DFT results

DFT-PBEsol predicts that MoSi2-type Ti2Pd (I4/mmm) (-4.5% biaxial strain in the (100) plane) has a mean density of states in a window of roughly ±0.2 eV centred on EF of 0.827 states/eV per atom, a mean Fermi speed of 3.389 10⁵ m/s, a ΔE vs. the undeformed cell of 42.96 meV/atom and an average of the two in-plane principal stresses (tension taken as positive) of -7.965 GPa.
BEEF-vdW gives Al3Ti3In2 (Amm2) (on the lattice of Mg3Ti3In2) a mean density of states in a window of roughly ±0.2 eV centred on EF of 0.810 states/eV per atom, a spin polarization ratio near the Fermi energy of -6.33 % and a maximum site-projected spin moment of 0.317 Bohr magnetons.
DFT-HSE06 gives YCuNiP2 (I-4m2) a mean density of states in a window of roughly ±0.2 eV centred on EF of 0.203 states/eV per atom.
DFT-HSE06 predicts that tetragonal Ta₅V (P4/mmm) (+1.5% [110] uniaxial strain) has a mean density of states in a window of roughly ±0.2 eV centred on EF of 1.132 states/eV per atom, a ΔE vs. the undeformed cell of 2.895 meV/atom and an axial stress under uniaxial loading (tensile positive) of 2.994 GPa.
r²SCAN+rVV10 predicts that Sc2NbZn (P4/mmm) (on the lattice of Sc2ZrZn) has a mean density of states in a window of roughly ±0.2 eV centred on EF of 0.819 states/eV per atom and a mean Fermi speed of 3.317 10⁵ m/s.
PBEsol+SOC gives orthorhombic Al₄CuIr₂Ni (C222) a mean density of states in a window of roughly ±0.2 eV centred on EF of 0.354 states/eV per atom.
DFT-HSE06 predicts that MgSr2Al7 (P-4m2) (on the lattice of MgLa2Al7) (remark: doubtful) has a mean density of states in a window of roughly ±0.2 eV centred on EF of 0.210 states/eV per atom.
DFT (LDA) predicts that tetragonal ordered Sn₀.₈₇₅Si₀.₁₂₅ (I4̄2m) has a mean density of states in a window of roughly ±0.2 eV centred on EF of 0.482 states/eV per atom.